Phosphorus replacing nitrogen (site 4 of 5) in triclinic Hf8CN5 [P1, No. 1] (1 out of 10) was studied in DFT (r2SCAN) (remark: doubtful), where its substitution energy equals 2.68 eV. Within r2SCAN+rVV10+SOC, selenium replacing tellurium (6-fold site) in hexagonal Nb3Te4 [P63/m, No. 176] (1 out of 16) (remark: doubtful: it includes the strain energy of another functional's geometry) is found to have a substitution energy of -0.80 eV. Phosphorus replacing antimony (6-fold site) in hexagonal Pd6YSb4 [P-6m2, No. 187] (1 out of 12) was studied in hybrid DFT (HSE06), where its substitution energy equals 0.02 eV. Germanium replacing antimony (site 3 of 4) in triclinic Sb2S3 (antimony sulfide) [P-1, No. 2] (1 out of 16) was studied in r2SCAN+rVV10 (remark: doubtful: it includes the strain energy of another functional's geometry), where its substitution energy equals 1.00 eV. Within DFT (LDA), lead replacing titanium in α-titanium(III) oxide (1 out of 16) (remark: doubtful: it includes the strain energy of another functional's geometry) is found to have a substitution energy of 6.01 eV. Within r2SCAN+D3(BJ), antimony replacing sulfur (site 1 of 6) in trigonal MoWNbS6 [P3m1, No. 156] (1 out of 24) is found to have a substitution energy of 2.37 eV. Ti substituting for Al in AlB2 [P6/mmm] (1 in 24) was studied in hybrid DFT (HSE06) (remark: doubtful), where its substitution energy equals -2.80 eV. Within SOGGA11, palladium replacing platinum in cubic BiPtYb [F-43m, No. 216] (1 out of 16) (remark: doubtful: it includes the strain energy of another functional's geometry) is found to have a substitution energy of 0.14 eV.